We ran r2SCAN on r2SCAN+rVV10 geometries on one HCl molecule in TiSi2O6 in the amorphous state (remark: not checked against measurements; a learned potential made the glass; for the intact gas, which may also react with the glass; in some cells counted from a lower form of the glass) and found that its solution energy E_sol at the lowest-energy site (gas-phase reference, negative = bound, median over 5 simulation cells) is -0.20 eV.

We ran r2SCAN on r2SCAN+rVV10 geometries on one He atom in MgSiO3 in the amorphous state (remark: not checked against measurements; a learned potential made the glass) and found that its solution energy E_sol at the lowest-energy site (gas-phase reference, negative = bound, median over 5 simulation cells) is 0.07 eV.